diffusion of the Ir vacancy along the coincidence interface of IrAl(110) with Ta-terminated WC-type TaN(0001), 9:16 coincidence cell, rotation angle 5.9°, TaN strained by -0.4% and -4.2%; RPBE (remark: the same calculation in r2SCAN missed its lab check; an idealized interface); segregation energy from the same defect in bulk IrAl (negative if bound) 0.77 eV
aluminum self-interstitial diffusing along the symmetrical Σ3 (112)[1-10] tilt boundary in CsCl-structured IrAl; DFT-PBEsol (remark: not checked against measurements); segregation energy from the same defect in bulk IrAl (negative if bound) -3.08 eV